DFT results

orthorhombic Sn$_{3}$SrBa$_{2}$O$_{9}$ (Cmmm) by AM05 (remark: doubtful: it includes the strain energy of another functional's geometry) => heat of formation -2.14 eV per atom
orthorhombic Pt$_{2}$GeSi (Pmc2$_{1}$) by PET-OMAD-S (machine-learned potential) => heat of formation -0.61 eV per atom
Mo₂S₈VW (P6̄m2) by rev-vdW-DF2 => heat of formation -1.02 eV per atom
LiAgCuSe2 (C2/m) by DFT (PBE) => heat of formation -0.22 eV per atom
VNi2 (I4/mmm) by rSCAN (remark: doubtful: it includes the strain energy of another functional's geometry) => heat of formation -0.19 eV per atom
WPdGe (P-62m) by PET-OMAD-S (machine-learned potential) => heat of formation 0.04 eV per atom
rhombohedral ScYO$_{3}$ (R3c) by DFT (PBE) (remark: doubtful: it includes the strain energy of another functional's geometry) => heat of formation -3.54 eV per atom
ScGa3O6 (Cm) by DFT (LDA) => heat of formation -2.61 eV per atom